Simulation summary

| Crystal | Space group | Case | Functional | Calculated bandgap energy [eV] | observed |
|---|---|---|---|---|---|
| tetragonal barium titanium oxide | - | at 8 GPa | rSCAN | 2.42 | BaTiO3 (tetragonal, P4mm) at ambient pressure: band gap = 3.26 eV (298 K) |
| orthorhombic Ca2Si | Pnma | +1.8% shear strain between [100] and [010] | PBEsol | 0.15 | unstrained Ca2Si (Pnma): band gap = 0.9 eV (298 K, from conductivity slope or optical absorption edge, not stated which) |
| wurtzite BeSe | P63mc | - | GW (G0W0@PBE) | 4.39 | BeSe (adamantine, F-43m): band gap = 4.3 eV (300 K) |
| ordered SrSe$_{0.25}$S$_{0.75}$ | Pm-3m, #221 | - | LDA | 2.16 | - |